optB88-vdW predicts that a (100)-oriented surface of Sr2AlGeAs (P21/m) (14.6 Å film) (remark: doubtful: the gap is so narrow that the bands may be crossed or inverted) has a calculated energy gap of 0.09 eV.

r2SCAN meta-GGA predicts that Cd on the In site in PdNi4In intermetallic (F-43m) (1 in 4) has a density of states within about 0.4 eV of the Fermi energy of 1.099 states/eV per atom.

TASK gives a (010)-oriented surface of ordered Mg0.5Cd0.5S (Cm) (4.1 Å film) a calculated minimum direct energy gap of 4.421 eV.

r2SCAN meta-GGA predicts that a (001)-oriented surface of marrite (AgPbAsS3) (7.3 Å film) has an electron affinity χ of 3.66 eV.